{"formula": "monoclinic In5Sn2Bi4", "sg": "#10", "case": "neutral vacant In site (site 3 of 3), supercell of 33 atoms", "xc": "HSE06", "density of states within about 0.4 eV of the Fermi level [states/eV per atom]": 0.428}
{"formula": "hexagonal Yb5Si3", "sg": "#193", "xc": "HSE06", "density of states within about 0.4 eV of the Fermi level [states/eV per atom]": 0.907}
{"formula": "cubic MgScPtAu", "sg": "#216", "xc": "LDA", "density of states within about 0.4 eV of the Fermi level [states/eV per atom]": 0.508}
{"formula": "monoclinic Hf2TiN2", "sg": "#12", "case": "S dopant on a N site (next to 5 Hf and 1 Ti), 1 in every 12 substituted", "xc": "HSE06", "density of states within about 0.4 eV of the Fermi level [states/eV per atom]": 0.298}
{"formula": "monoclinic NbW2MoSe8", "sg": "#8", "case": "neutral antisite Nb on the W sublattice (site 2 of 2), supercell of 24 atoms", "xc": "GFN1-xTB (tight binding)", "density of states within about 0.4 eV of the Fermi level [states/eV per atom]": 0.604}
{"formula": "bcc Cr", "case": "Cu substitutional, 1 in every 32 substituted", "xc": "r2SCAN+rVV10", "density of states within about 0.4 eV of the Fermi level [states/eV per atom]": 0.682}
{"formula": "tetragonal TiPtNiZn", "sg": "#119", "xc": "HSE06", "remark": "doubtful: the average over energy may be far from the value at the Fermi level itself, and can even change the other way", "density of states within about 0.4 eV of the Fermi level [states/eV per atom]": 0.231}
{"formula": "BaScO3", "sg": "Pm-3m", "case": "Hf substituting for Sc, 1 in 8", "xc": "LDA", "density of states within about 0.4 eV of the Fermi level [states/eV per atom]": 0.923}
{"formula": "trigonal Sc3Si5", "sg": "#157", "case": "Ge dopant on a Si site (6-fold site), 1 in every 15 substituted", "xc": "r²SCAN", "density of states within about 0.4 eV of the Fermi level [states/eV per atom]": 0.357}
{"formula": "monoclinic Ba3Au4In2", "sg": "#12", "xc": "r²SCAN", "density of states within about 0.4 eV of the Fermi level [states/eV per atom]": 0.585}
{"formula": "monoclinic HfPdSi", "sg": "#11", "xc": "mBEEF", "density of states within about 0.4 eV of the Fermi level [states/eV per atom]": 0.291}
{"formula": "monoclinic La2Ag3Cu2", "sg": "#12", "case": "Au dopant on an Ag site (11-fold site), 1 in every 12 substituted", "xc": "rVV10", "density of states within about 0.4 eV of the Fermi level [states/eV per atom]": 0.626}
{"formula": "hexagonal Mg3Y3CuZnAl", "sg": "#174", "case": "Sc dopant on an Y site, 1 in every 9 substituted", "xc": "r2SCAN+SOC", "density of states within about 0.4 eV of the Fermi level [states/eV per atom]": 0.679}
{"formula": "trigonal NbMn8Ru3", "sg": "#156", "case": "neutral antisite Nb on the Mn sublattice (site 1 of 4), supercell of 36 atoms", "xc": "r²SCAN", "density of states within about 0.4 eV of the Fermi level [states/eV per atom]": 0.995}
{"formula": "2H-TaSe2", "sg": "P63/mmc", "case": "Ca substituting for Ta, 1 in 8", "xc": "LDA", "density of states within about 0.4 eV of the Fermi level [states/eV per atom]": 0.620}
{"formula": "orthorhombic Fe6PtNi5", "sg": "#65", "case": "neutral vacant Fe site (next to 4 Fe, 7 Ni and 1 Pt), supercell of 36 atoms", "xc": "PBEsol", "density of states within about 0.4 eV of the Fermi level [states/eV per atom]": 0.895, "spin polarisation near the Fermi level [%]": -30.33, "net spin moment of the cell [μB]": 55.23, "largest spin moment on one atom [μB]": 2.820}